YbGa2 [P6/mmm, #191]; r2SCAN meta-GGA; density of states at the Fermi level with spin-orbit coupling: 1.27 per eV per atom
La2PtCuGe2 [P-6m2]; r2SCAN meta-GGA; density of states at the Fermi level with spin-orbit coupling: 0.49 per eV per atom
Sr3Pt3In [C2/m, #12]; r2SCAN meta-GGA; density of states at the Fermi level with spin-orbit coupling: 0.37 per eV per atom
BiPtCr2O8 [Cmmm, #65]; r2SCAN+U; density of states at the Fermi level with spin-orbit coupling: 0.13 per eV per atom
Au3Sn2Sb [C2/c, #15]; r2SCAN meta-GGA; density of states at the Fermi level with spin-orbit coupling: 0.38 per eV per atom
RaAs3 [C2/m, #12]; r2SCAN+rVV10; density of states at the Fermi level with spin-orbit coupling: 0.04 per eV per atom
Ru2NbSn [I4/mmm, #139]; r2SCAN meta-GGA; density of states at the Fermi level with spin-orbit coupling: 0.50 per eV per atom
Ba5In4Bi5 [P4nc, #104]; r2SCAN+rVV10; density of states at the Fermi level with spin-orbit coupling: 0.46 per eV per atom
Ti5Sn3O [P6_3/mcm, #193]; r2SCAN meta-GGA; density of states at the Fermi level with spin-orbit coupling: 0.61 per eV per atom
Pd9CuSb2 [P4/mmm, #123]; r2SCAN meta-GGA; density of states at the Fermi level with spin-orbit coupling: 0.59 per eV per atom
BaCuSnAs2 [C2/m, #12]; r2SCAN+rVV10; density of states at the Fermi level with spin-orbit coupling: 0.42 per eV per atom
LaPdAuGe2 [P4/nmm]; r2SCAN meta-GGA; density of states at the Fermi level with spin-orbit coupling: 0.37 per eV per atom
HfMo7 [Im-3m, #229]; r2SCAN meta-GGA; density of states at the Fermi level with spin-orbit coupling: 0.48 per eV per atom
Ca4RhSn8 [Pmm2]; r2SCAN meta-GGA; density of states at the Fermi level with spin-orbit coupling: 0.51 per eV per atom
TiAu6In2 [C2/m, #12]; r2SCAN meta-GGA; density of states at the Fermi level with spin-orbit coupling: 0.40 per eV per atom
Ti6TaIn3 [P2_1/m, #11]; r2SCAN meta-GGA; density of states at the Fermi level with spin-orbit coupling: 0.60 per eV per atom
MgPdAuGa [Pmmm, #47]; r2SCAN meta-GGA; density of states at the Fermi level with spin-orbit coupling: 0.28 per eV per atom
K3Ce2ThS6 [C2/m]; r2SCAN+rVV10; density of states at the Fermi level with spin-orbit coupling: 0.55 per eV per atom
YRu4Sb12 [Im-3, #204]; r2SCAN meta-GGA; density of states at the Fermi level with spin-orbit coupling: 0.53 per eV per atom
Pd2PtTe4 [C2/m, #12]; r2SCAN meta-GGA; density of states at the Fermi level with spin-orbit coupling: 0.47 per eV per atom
Pd12Pt5Ag [C2/m]; r2SCAN meta-GGA; density of states at the Fermi level with spin-orbit coupling: 1.58 per eV per atom
Ba2Sc2Sb2P [I4/mmm, #139]; r2SCAN+rVV10; density of states at the Fermi level with spin-orbit coupling: 0.81 per eV per atom
Ca2Ir2Sb [C2/c, #15]; r2SCAN meta-GGA; density of states at the Fermi level with spin-orbit coupling: 0.45 per eV per atom
Cu3TeS [P2_1/m, #11]; r2SCAN+rVV10; density of states at the Fermi level with spin-orbit coupling: 0.55 per eV per atom
Hf2Ti3TaN6 [C2/m, #12]; r2SCAN meta-GGA; density of states at the Fermi level with spin-orbit coupling: 0.42 per eV per atom; cohesive energy including spin-orbit coupling: 6.94 eV/atom
Rb2Mg3SnAs4 [Cm, #8]; r2SCAN+rVV10; density of states at the Fermi level with spin-orbit coupling: 0.013 per eV per atom
cubic Laves phase PuRu2; r2SCAN meta-GGA; density of states at the Fermi level with spin-orbit coupling: 1.16 per eV per atom
AmZn3P3 [Cmcm, #63]; r2SCAN meta-GGA; density of states at the Fermi level with spin-orbit coupling: 0.33 per eV per atom
BiSn4Se5 [I4]; r2SCAN+rVV10; density of states at the Fermi level with spin-orbit coupling: 0.26 per eV per atom
Sc5HfIn3 [P6_3/mcm, #193]; r2SCAN meta-GGA; density of states at the Fermi level with spin-orbit coupling: 0.70 per eV per atom
Sr2C2I [P-1, #2]; r2SCAN+rVV10; density of states at the Fermi level with spin-orbit coupling: 0.24 per eV per atom
HfZrCu2 [P4/mmm, #123]; r2SCAN meta-GGA; density of states at the Fermi level with spin-orbit coupling: 0.62 per eV per atom; cohesive energy including spin-orbit coupling: 4.97 eV/atom